monoclinic intermetallic NbRh (#10) by DFT-r2SCAN => interband ε2 (0.5 eV) 103, interband ε2 (0.75 eV) 65, interband ε2 (1 eV) 47, interband ε2 (1.25 eV) 37, interband ε2 (1.5 eV) 34, interband ε2 (2 eV) 26
monoclinic RbPuSnS₃ (rubidium plutonium tin sulfide) (#11) by r2SCAN+rVV10 => band centre from the valence band top (filled shells, Sn 5s) -6.48 eV, electrons per atom (filled shells, Sn 5p) 1.9, electrons per atom (filled shells, S 3p) 4.7, band centre from the valence band top (filled shells, S 3p) -3.04 eV